First-principles data

Formula, Functional, Remark, Log10 of the forward rate constant in s⁻¹ (200 °C), Log10 of the forward rate constant in s⁻¹ (300 °C), Log10 of the forward rate constant in s⁻¹ (400 °C), "Log10 of the backward rate constant in s⁻¹ (300 °C, per site at unit coverages)"
decomposition of adsorbed C2H5 to adsorbed CH3 and adsorbed CH2 on the Ru(0001) surface, harmonic transition-state theory on rev-vdW-DF2, this method missed its lab check on barriers, 4.2, 5.9, 7.0, 1.5